Computed values

Calculations on gaseous W(CO)(NO)⁺ (triplet, cation of: carbonyl(nitrosyl)tungsten) with ωB97X-D3(BJ) (remark: a ground state's spin is unsure) yield a vibrational zero-point energy of 0.434 eV, a smallest harmonic wavenumber of 94 cm^-1 and a highest harmonic frequency of 2228 cm^-1.